DFT results

Crystal; Case; Functional; Remark; Vertical transition level for charge -1 to 0 above the VBM of 4H-SiC [eV]; E_rel (q: -1 → 0, after the vertical transition) [eV]; ΔQ = (Σ mi ΔR_i²)^½ between charge states 0 and -1 [amu^½ Å]
C occupying one Si site near the interface between (1-100)-oriented 4H-SiC and its SiO2 overlayer; 0.3 Å deep in the a-SiO2 layer measured from interface 1, bonded to 1 C and 3 O; DFT-HSE06; "one site in one model; one charge is only metastable; involves a charge that breaks a bond of the interface's own; this method missed its lab check; includes rebonding"; 1.40; 2.57; 4.7